Calculated properties

[r²SCAN+rVV10 shifted to the HSE06 gap] rubidium cadmium zinc chloride Rb2CdZnCl6 (space group No. 148): E_onset (direct absorption, α = 1/μm) = 3.90 eV, calculated energy difference ΔE (absorption onset minus band gap) = 0.56 eV, E_onset (direct absorption, α = 10/μm) = 5.56 eV, direct absorption coefficient at 589 nm = 0.00 per μm, ideal solar conversion efficiency of a 0.5 micron thick PV cell without phonon-assisted absorption = 0.2 %
[DFT (r2SCAN)] Tb2Cu2In (space group P4/mbm): average partial charge on terbium by Bader partitioning = 1.44 e, average partial charge on copper by Bader partitioning = -1.05 e, average partial charge on indium by Bader partitioning = -0.76 e
[DFT (r2SCAN)] La6CO2N3 (space group No. 12): La-5d N(E_F) per eV per La atom = 0.27, La-4f N(E_F) per eV per La atom = 0.033, C-2p N(E_F) per eV per C atom = 0.13, O-2p N(E_F) per eV per O atom = 0.019, N-2p N(E_F) per eV per N atom = 0.041
[DFT (r2SCAN)] Ca5GaSi2 (space group I4/mcm): mean atomic volume = 27.8 Å3/atom
[DFT (r2SCAN)] Cu2Au8In intermetallic (space group No. 12): elastic shear modulus = 21.8 GPa, Young's modulus E = 62.1 GPa, Poisson ratio (ν) = 0.43, ρ_calc = 16.3 g/cm3, hydrostatic bulk modulus = 140 GPa, A_U = 1.4
[DFT (r2SCAN)] Pd6AuIn5 intermetallic (space group No. 71): average partial charge on palladium by Bader partitioning = -0.51 e, average partial charge on gold by Bader partitioning = -0.39 e, average partial charge on indium by Bader partitioning = 0.69 e
[DFT (r2SCAN)] SrMg6Sn6 (space group Immm): average partial charge on strontium by Bader partitioning = 1.33 e, average partial charge on magnesium by Bader partitioning = 1.49 e, average partial charge on tin by Bader partitioning = -1.71 e
[DFT (r2SCAN)] Li3Ta3TeO12 (space group P1): mean atomic volume = 10.9 Å3/atom
[DFT (r2SCAN)] Er2Au intermetallic (space group No. 62): bare Drude plasma energy = 2.47 eV, smallest principal value of unscreened ħω_p = 2.26 eV, lowest-energy plasmon = 13.67 eV, plasmonic quality factor −ε_1/ε_2 at 633 nm = 0.03, absorptance averaged over the solar spectrum in the opaque limit = 47 %, T_vis of a 10 nm film = 28 %
[DFT (r2SCAN)] ZrAuAl2 intermetallic (space group No. 63): mean atomic volume = 17.8 Å3/atom
[DFT (r2SCAN)] barium strontium magnesium fluoride Ba3SrMg4F16 (space group No. 8): average partial charge on barium by Bader partitioning = 1.73 e, average partial charge on strontium by Bader partitioning = 1.75 e, average partial charge on magnesium by Bader partitioning = 1.79 e, average partial charge on fluorine by Bader partitioning = -0.88 e
[r²SCAN+rVV10] Ta2Te2Se (space group No. 12): Ta-5d N(E_F) per eV per Ta atom = 0.63, Te-5s N(E_F) per eV per Te atom = 0.008, Te-5p N(E_F) per eV per Te atom = 0.26, Se-4p N(E_F) per eV per Se atom = 0.16